DFT results

Compound & Space group & Method & Result \\
\hline
Zr2NbIr9 & P4/mmm & r2SCAN & mean Bader basin volume (Zr) 10.9 Å³; mean Bader basin volume (Nb) 10.9 Å³; mean Bader basin volume (Ir) 16.7 Å³ \\
V2Pd9Ga & P4/mmm & r2SCAN & mean Bader basin volume (V) 10.0 Å³; mean Bader basin volume (Pd) 15.8 Å³; mean Bader basin volume (Ga) 12.2 Å³ \\
TaV$_2$C$_2$ & #166 & r2SCAN & mean Bader basin volume (Ta) 10.6 Å³; mean Bader basin volume (V) 11.4 Å³; mean Bader basin volume (C) 11.0 Å³ \\
Ba$_5$CaAu$_3$ & #10 & r2SCAN & mean Bader basin volume (Ba) 43.3 Å³; mean Bader basin volume (Ca) 29.3 Å³; mean Bader basin volume (Au) 57.7 Å³ \\
Sc$_2$HfPd$_3$Ge$_3$ & #38 & r2SCAN & mean Bader basin volume (Sc) 11.0 Å³; mean Bader basin volume (Hf) 14.4 Å³; mean Bader basin volume (Pd) 19.7 Å³; mean Bader basin volume (Ge) 19.2 Å³ \\
RaMg$_2$(AsO$_4$)$_2$ & #148 & r2SCAN & mean Bader basin volume (Ra) 28.8 Å³; mean Bader basin volume (Mg) 4.5 Å³; mean Bader basin volume (As) 7.5 Å³; mean Bader basin volume (O) 15.3 Å³ \\
C27H33N3O5 & P1 & r2SCAN+rVV10 & mean Bader basin volume (C) 8.3 Å³; mean Bader basin volume (H) 6.1 Å³; mean Bader basin volume (O) 17.3 Å³; mean Bader basin volume (N) 13.1 Å³ \\
MgRuTaO$_6$ & #102 & r2SCAN & mean Bader basin volume (Mg) 4.6 Å³; mean Bader basin volume (Ru) 9.7 Å³; mean Bader basin volume (Ta) 9.0 Å³; mean Bader basin volume (O) 12.7 Å³ \\